Simulation summary

ZrO2(-111) (monoclinic, clean surface), ordered monolayer of the phosphonic acid C12H24F3O3P (R-PO(OH)2 → RPO3H* + H*, R = 12,12,12-trifluorododecyl, H* on a surface anion), coverage 2.25 molecules nm⁻², 1 per surface cell by optB88-vdW on rev-vdW-DF2 geometries (remark: this kind of calculation missed its lab check; such changes were mostly too negative; protons moved, so the layer isn't quite the equation's product) => vacuum level shift ΔE_vac on coating, excluding band bending 0.00 eV